Calculated properties

crystal; space group; case; functional; density of states within about 0.4 eV of the Fermi energy [states/eV per atom]
TiNbCSn; P-6m2; neutral C vacancy, 32-atom cell; GGA-PBEsol; 0.590
PtIn5; Fmmm; Sn substituting for In (site 2 of 3), 1 in 20; BLYP; 0.294